Computed values

Task: estimate the r²SCAN on HSE06 geometries result for a pair made of a vacancy on the O sublattice and La replacing Al in sapphire (aluminium oxide) (charge +1, spin 1/2, about C1 symmetry, nucleus: Al with 5 O at 1.81 to 1.96 Å, with the most spin) (remark: the isotropic part lacks core polarization).
Answer: isotropic hyperfine parameter a for ²⁷Al 246 MHz and ²⁷Al dipolar hyperfine coupling b (A∥ = a_iso + 2b) 18.4 MHz

Task: estimate the PBEsol on HSE06 geometries result for a pair made of Ti replacing Al and O replacing N in aluminium nitride (charge +1, spin 1/2, about Cs symmetry, nucleus: Al with 4 N at 1.87 to 1.91 Å, 2.98 Å from the atom with the most spin, mean of 2 alike) (remark: the isotropic part lacks core polarization).
Answer: isotropic hyperfine parameter a for ²⁷Al 4.33 MHz and ²⁷Al dipolar hyperfine coupling b (A∥ = a_iso + 2b) 0.61 MHz